Simulation summary

tetragonal (P42/nmc) ZrO2 with In on 6.25% of the cation sites and compensating vacancies on 1.56% of the O sites (clamped to the polar phase's (001) plane at -2% biaxial strain, in its own lowest orientation, one quasi-random Zr30In2O63 cell) was studied in r²SCAN+rVV10, where its average Bader charge of In equals 2.02 e, its average Bader charge of Zr equals 2.69 e and its average Bader charge of O equals -1.35 e. Within r²SCAN+rVV10, In/Nb co-doped orthorhombic Pbcn HfO$_{2}$ with 3.12% In and 3.12% Nb on the cation sites (zero external stress, random alloy modelled by one Hf$_{30}$InNbO$_{64}$ SQS) is found to have an average Bader charge of In of 2.04 e, an average Bader charge of Hf of 2.74 e, an average Bader charge of Nb of 2.91 e and an average Bader charge of O of -1.36 e. Within r²SCAN+rVV10, monoclinic (P21/c) HfO2 with In on 6.25% of the cation sites and Nb on 6.25% of the cation sites (stress-free, one quasi-random Hf28In2Nb2O64 cell) is found to have an average Bader charge of In of 2.04 e, an average Bader charge of Hf of 2.72 e, an average Bader charge of Nb of 2.88 e and an average Bader charge of O of -1.35 e. Within r²SCAN+rVV10, indium and niobium co-doped ZrO$_{2}$, monoclinic P21/c polymorph, 6.25% and 6.25% of cation sites respectively (zero external stress, random alloy modelled by one Zr$_{28}$In$_{2}$Nb$_{2}$O$_{64}$ SQS) is found to have an average Bader charge of In of 2.03 e, an average Bader charge of Zr of 2.68 e, an average Bader charge of Nb of 2.88 e and an average Bader charge of O of -1.33 e. Within r2SCAN, amorphous In-Ga-Zn-O (In:Ga:Zn = 4:2:3) (remark: a learned potential made the glass) is found to have an average Bader charge of In of 1.94 e, an average Bader charge of Ga of 1.94 e, an average Bader charge of Zn of 1.31 e and an average Bader charge of O of -1.29 e. Within r²SCAN+rVV10, the antipolar Pbca phase of ZrO$_{2}$ with In and Ta substituted on 3.12% and 3.12% of the cation sites, respectively (zero external stress, random alloy modelled by one Zr$_{30}$InTaO$_{64}$ SQS) is found to have an average Bader charge of In of 2.04 e, an average Bader charge of Zr of 2.69 e, an average Bader charge of Ta of 3.04 e and an average Bader charge of O of -1.34 e.